Simulation summary

Compound; Symmetry; Case; Method; Remark; Result
CoO6ReSr2; P21/c, No. 14; neutral missing Re atom (V_{Re}), 40-atom cell; HSEsol; not the ground state; "calculated widest gap near the Fermi level 0.903 eV; calculated gap between filled and empty levels 0.505 eV; net spin moment of the cell 11 μB; largest spin moment on one atom 2.914 μB"
La3Ga; P63/mmc; Al substituting for Ga, 1 in 6; r²SCAN; -; density of states within about 0.4 eV of the Fermi level 0.995 states/eV per atom
Al4InPSb4; I-4, No. 82; (100) surface, 19.2 Å film; WC; -; electron affinity 4.2 eV
Nb2CSb; R-3m; Sn substituting for Sb, 1 in 13; TM; -; density of states within about 0.4 eV of the Fermi level 0.656 states/eV per atom
CuAu-ordered CuInS2; P-4m2; Al substituting for In, 1 in 8; r²SCAN; -; substitution energy -1.2 eV
CoFe2Si; I4/mmm, No. 139; -; r²SCAN; doubtful; elastic Debye temperature 326.8 K
AlGaZr6; P-6m2, No. 187; neutral Ga on the Zr site (Ga_{Zr}) (site 1 of 2), 48-atom cell, from the pure elements; PET-MAD-S 1.6 (machine-learned potential); -; defect formation energy -0.4 eV
As4Ba4BiPd8Sb3; Amm2, No. 38; -; GGA-PBEsol; doubtful: it relaxed to a cell whose proportions differ from the given one's by over 8%; volume 22 Å³/atom